When the reaction [C2H3O2]* + Ru(acac)2(CO)2 → [C2H3O2]Ru(acac)2(CO)* + CO (Ru(acac)2(CO)2 = bis(acetylacetonato)dicarbonylruthenium) at a full inhibitor layer of acetic acid (bound by AcOH + OH* → C2H3O2* + H2O; 3.4 per nm²), less one molecule per cell, on amorphous SiO2 with 4.1 OH per nm² (1.45 nm² cell) is calculated with r2SCAN+rVV10 (remark: an unconfirmed saddle; one patch of a glass that a learned potential made; the slab has a lower form), the interatomic distance between the reacting ruthenium and oxygen atoms at the transition state is 2.10 angstrom and the interatomic distance between the reacting ruthenium and carbon atoms at the transition state is 2.49 angstrom.